Formula  Space group  Case  Method  Remark  Result
Sn2GeSi  Cm  -  LDA  -  density of states within about 0.2 eV of the Fermi energy 0.399 states/eV per atom
tetragonal Ir3Rh  #139  -  PBE  -  density of states within about 0.2 eV of the Fermi energy 0.995 states/eV per atom; mean magnitude of the group velocity on the Fermi surface 5.615 10⁵ m/s
tetragonal ordered Hf0.5Zr0.5Al3  #107  (100) slab, 6.0 Å film  PBE  -  density of states within about 0.2 eV of the Fermi energy 0.674 states/eV per atom
hexagonal LaY  #194  (10-10) slab, 9.6 Å film  PBEsol  -  density of states within about 0.2 eV of the Fermi energy 1.866 states/eV per atom
eta-AuSn4  #68  (110) slab, 8.6 Å film  r2SCAN  -  density of states within about 0.2 eV of the Fermi energy 0.441 states/eV per atom
Co2CdSi  P4/mmm  -  PBE  -  density of states within about 0.2 eV of the Fermi energy 0.612 states/eV per atom; mean magnitude of the group velocity on the Fermi surface 3.199 10⁵ m/s; arithmetic mean of the Voigt and Reuss shear moduli 76.24 GPa; E_VRH 196.9 GPa; elastic constant C11 292.4 GPa; elastic constant C12 100.4 GPa
hexagonal CuTiSn  #186  (10-10) slab, 7.7 Å film  PBE  -  density of states within about 0.2 eV of the Fermi energy 0.907 states/eV per atom
tetragonal LaPtGe  #109  (110) slab, 7.6 Å film  PBE  -  density of states within about 0.2 eV of the Fermi energy 0.742 states/eV per atom
trigonal InBNSb  #156  (11-20) slab, 5.4 Å film  PBEsol  -  density of states within about 0.2 eV of the Fermi energy 0.218 states/eV per atom
orthorhombic TiNiSi2  #31  (100) slab, 3.8 Å film  RPBE  -  density of states within about 0.2 eV of the Fermi energy 0.577 states/eV per atom
rhombohedral MnNiTe2  #166  -  PBEsol  -  density of states within about 0.2 eV of the Fermi energy 0.527 states/eV per atom; mean magnitude of the group velocity on the Fermi surface 4.511 10⁵ m/s; degree of spin polarisation around EF 19.45 %; largest atomic spin magnetic moment 3.777 μB
orthorhombic TiTaSi2  #71  (100) slab, 7.1 Å film  PW91  doubtful  density of states within about 0.2 eV of the Fermi energy 0.693 states/eV per atom
hexagonal NbS2  #194  2D sheet, 3 layers  LDA  -  density of states within about 0.2 eV of the Fermi energy 0.830 states/eV per atom
2H-Ag  -  (11-20) slab, 4.4 Å film  WC  doubtful  density of states within about 0.2 eV of the Fermi energy 0.316 states/eV per atom
Sr2AuC  -  thin film exposing the (001) face, about 10 Å thick  PBE+D3(BJ)  -  density of states within about 0.2 eV of the Fermi energy 0.976 states/eV per atom
LuS  -  thin film exposing the (001) face, about 11 Å thick, with Y for the outermost Lu  r2SCAN  -  density of states within about 0.2 eV of the Fermi energy 0.392 states/eV per atom
monoclinic TiMo5  #10  (100) slab, 8.2 Å film  PBEsol  -  density of states within about 0.2 eV of the Fermi energy 0.955 states/eV per atom
FeB-type YNi  #62  (010) slab, 6.1 Å film  PBEsol  -  density of states within about 0.2 eV of the Fermi energy 0.658 states/eV per atom
hexagonal LiIr  #187  -  PBEsol  -  density of states within about 0.2 eV of the Fermi energy 0.634 states/eV per atom
rhombohedral LiAg  #166  (10-10) slab, 6.8 Å film  PBE+D3(BJ)  -  density of states within about 0.2 eV of the Fermi energy 0.339 states/eV per atom
TiVO4  I-4m2  -  PBE  -  density of states within about 0.2 eV of the Fermi energy 0.509 states/eV per atom; degree of spin polarisation around EF 94.88 %; largest atomic spin magnetic moment 0.934 μB
Ti  -  thin film exposing the (0001) face, about 12 Å thick, with Ta for the outermost Ti  PBEsol  -  density of states within about 0.2 eV of the Fermi energy 1.628 states/eV per atom
hexagonal FeCo2  #187  (11-20) slab, 7.3 Å film  PBEsol  -  density of states within about 0.2 eV of the Fermi energy 0.922 states/eV per atom; degree of spin polarisation around EF -63.12 %; largest atomic spin magnetic moment 2.894 μB
IrPtSi2  -  thin film exposing the (100) face, about 7 Å thick (on the ordered crystal's own axes), with Ni for the outermost Ir  LDA  -  density of states within about 0.2 eV of the Fermi energy 0.385 states/eV per atom
trigonal YAl2Ge2  #164  (11-20) slab, 6.4 Å film  LDA  -  density of states within about 0.2 eV of the Fermi energy 0.312 states/eV per atom
hexagonal close-packed Pd  -  (10-10) slab, 14.1 Å film  r2SCAN  -  density of states within about 0.2 eV of the Fermi energy 1.955 states/eV per atom
ThCr2Si2-type LaPd2As2  -  (100) slab, 8.7 Å film  PBE  -  density of states within about 0.2 eV of the Fermi energy 0.538 states/eV per atom
delta-TiH2  Fm-3m  -  AM05  -  density of states within about 0.2 eV of the Fermi energy 0.569 states/eV per atom; mean magnitude of the group velocity on the Fermi surface 1.944 10⁵ m/s
orthorhombic Ru2NiSi6  #71  (100) slab, 7.7 Å film  r2SCAN  -  density of states within about 0.2 eV of the Fermi energy 0.367 states/eV per atom
NiAs-type CrSb  -  (10-10) slab, 13.7 Å film  LDA  -  density of states within about 0.2 eV of the Fermi energy 0.509 states/eV per atom; degree of spin polarisation around EF 42.21 %; largest atomic spin magnetic moment 3.374 μB
trigonal PdNiSi  #156  (11-20) slab, 5.9 Å film  r2SCAN  -  density of states within about 0.2 eV of the Fermi energy 0.536 states/eV per atom
Y2C electride  -  (11-20) slab, 5.3 Å film  r2SCAN+rVV10  -  density of states within about 0.2 eV of the Fermi energy 0.932 states/eV per atom